DFT results

compound; space group; case; functional; first-shell S bond distance (max.) [angstrom]; ε_zz (z normal to the (100) plane) [%]
PtZrS₄; No. 10; +1.5% equibiaxial strain in (100); r2SCAN+D3(BJ); 2.568; -1.276